Simulation summary

When an O atom (bonded to 1 In, 1 Ga and 2 Zn at 2.03 to 2.12 Å) in InGaZnO4 in the amorphous phase (defect-free quenched configuration #2) is calculated with HSE06 on r2SCAN geometries (remark: such values missed their lab check; a learned potential made the glass), the ¹⁷O quadrupole coupling constant (C_Q) is -2.09 MHz.